First-principles data

short-circuited Ir(111)/Hf0.5Zr0.5O2(111)/Ir(111) capacitor with the film in the ferroelectric Pca2_1 phase, 6 cation planes thick, ordered alloy, fcc Ir strained to fit the film, abrupt single-domain model, polarization counted from cubic fluorite, with 1/2 H added for each outermost cation at its top interface, polarized toward the top interface, at the interface that the polarization points away from by r²SCAN+rVV10 (remark: not checked against measurements) -> distance between the film's outermost cation plane and the first electrode plane 2.94 angstrom, Δz_buckling (first electrode layer) 0.15 angstrom, Bader charge per unit area of the electrode half nearer the interface 0.65 e/nm², average net charge on the film's outermost oxygen atoms from Bader analysis -1.22 e, maximum O–cation rumpling at the film's termination (positive for O outward) 1.00 angstrom